First-principles data

gas-phase reaction MoO2(tBu-amd)2 → MoO(tBu-amd)2 + O, tBu-amd: N,N'-di-tert-butylacetamidinato
functional: PBE0-D3(BJ)
r(Mo-O), leaving ligand, reactant geometry: 1.684 Å
total Wiberg-Mayer bond order to the leaving ligand: 1.80
relaxed stretching force constant of the bond being broken: 775 N/m
Bader charge of the leaving ligand in the reactant: -0.85 e
bond snapping energy (electronic, unrelaxed fragments): 653 kJ mol⁻¹

gas-phase reaction MoO(OiPr)4 → MoO(OiPr)3 + OiPr
functional: PBE0-D3(BJ)
r(Mo-O), leaving ligand, reactant geometry: 1.903 Å
total Wiberg-Mayer bond order to the leaving ligand: 0.78
relaxed stretching force constant of the bond being broken: 296 N/m
Bader charge of the leaving ligand in the reactant: -0.53 e
bond snapping energy (electronic, unrelaxed fragments): 397 kJ mol⁻¹

gas-phase reaction MoCl5(thf) → MoCl5 + THF, thf: tetrahydrofuran
functional: PBE0-D3(BJ)
r(Mo-O), leaving ligand, reactant geometry: 2.163 Å
total Wiberg-Mayer bond order to the leaving ligand: 0.34
relaxed stretching force constant of the bond being broken: 78 N/m
Bader charge of the leaving ligand in the reactant: 0.13 e
bond snapping energy (electronic, unrelaxed fragments): 152 kJ mol⁻¹